Simulation summary

compound	symmetry	case	method	remark	result
As₂BGa	P4̄m2, tetragonal	(001) plane strained biaxially by +1.2%	MS2	-	energy relative to the unstrained cell 2.934 meV/atom; mean in-plane stress, positive in tension 2.181 GPa
ordered Cd₀.₅Zn₀.₅Se	P4̄m2, tetragonal	[001] axis strained uniaxially by -1%	Stillinger-Weber (force field)	-	energy relative to the unstrained cell 0.504 meV/atom; uniaxial stress, positive in tension -0.639 GPa
rock-salt niobium carbide	Fm3̄m, cubic	+1.5% axial strain along [001] at fixed cross-section	SevenNet-0 (machine-learned potential)	-	energy relative to the unstrained cell 4.320 meV/atom; uniaxial stress, positive in tension 7.917 GPa
AlBN₂	R3m, rhombohedral	(112̄0) in-plane biaxial strain of -3%, no out-of-plane cell relaxation	DFT-PBE	-	energy relative to the unstrained cell 33.45 meV/atom; mean in-plane stress, positive in tension -21.81 GPa
zinc-blende CdTe	F-43m	-1.5% biaxial strain in the (001) plane	PET-OMAD-S (machine-learned potential)	-	energy relative to the unstrained cell 1.956 meV/atom; mean in-plane stress, positive in tension -0.605 GPa
wurtzite aluminum nitride	-	(0001) plane strained biaxially by -0.75%	PET-MAD-S 1.6+D3(BJ) (machine-learned potential)	-	energy relative to the unstrained cell 1.667 meV/atom; mean in-plane stress, positive in tension -3.516 GPa
Lu	P63/mmc	+1% biaxial strain in the (0001) plane	MACE-MPA-0 (machine-learned potential)	-	energy relative to the unstrained cell 1.537 meV/atom; mean in-plane stress, positive in tension 0.822 GPa
As₂K₄Zn	R3̄m, rhombohedral	(0001) plane strained biaxially by +2%	DFT-PBEsol	-	energy relative to the unstrained cell 2.945 meV/atom; mean in-plane stress, positive in tension 0.681 GPa
hcp rhenium	-	(0001) in-plane biaxial strain of +2.4%, no out-of-plane cell relaxation	PET-OMAD-S (machine-learned potential)	-	energy relative to the unstrained cell 40.26 meV/atom; mean in-plane stress, positive in tension 17.13 GPa
ordered ZnS₀.₅Te₀.₅	P3m1, trigonal	(0001) plane strained biaxially by +3%	SCAN	-	energy relative to the unstrained cell 17.22 meV/atom; mean in-plane stress, positive in tension 3.686 GPa
2H-silver	-	(0001) plane strained biaxially by +0.5%	DFT-PBEsol	doubtful	energy relative to the unstrained cell 0.402 meV/atom
NaCl-type lanthanum monotelluride	-	(111) plane strained biaxially by -3%	MACE-MPA-0 (machine-learned potential)	-	energy relative to the unstrained cell 9.426 meV/atom; mean in-plane stress, positive in tension -1.435 GPa
sphalerite zinc telluride	-	(001) plane strained biaxially by -1.5%	DFT-PBE	-	energy relative to the unstrained cell 2.747 meV/atom; mean in-plane stress, positive in tension -0.949 GPa
AuGeLa	P6₃mc, hexagonal	(0001) plane strained biaxially by -1.5%	DFT-PBEsol	-	energy relative to the unstrained cell 5.476 meV/atom; mean in-plane stress, positive in tension -2.201 GPa
hexagonal diamond silicon	-	shear strain of +2.25% between the [11̄00] and [112̄0] directions	DFT-PBEsol	-	energy relative to the unstrained cell 2.077 meV/atom; shear stress 1.481 GPa
rock-salt scandium arsenide	-	(001) plane strained biaxially by +2.4%	MACE-MPA-0 (machine-learned potential)	-	energy relative to the unstrained cell 13.73 meV/atom; mean in-plane stress, positive in tension 4.145 GPa